Simulation summary

Ti2ZrN3 (space group I4/mmm, tetragonal) by r²SCAN → volume 10.5 Å³ per atom
cubic aluminium phosphide, -1% [111] uniaxial strain by GFN1-xTB (tight binding) → volume 21.4 Å³ per atom